First-principles data

PBEsol+D3(BJ) gives Cs2TlSb(100) surface in No. 44 (13.8 Å film) an ionisation energy of 2.2 eV.
HSE06 hybrid DFT predicts that the (110) surface of Ca2Ge3O8 in C2/m (10.3 Å film) has an ionisation energy of 7.7 eV.
DFT (PBEsol) predicts that the (010) surface of SrTlO2Br in P21/m (6.5 Å film) has an ionisation energy of 5.3 eV.
r2SCAN meta-GGA gives Cs2Te3(110) surface in No. 36 (20.6 Å film) an ionisation energy of 4.1 eV.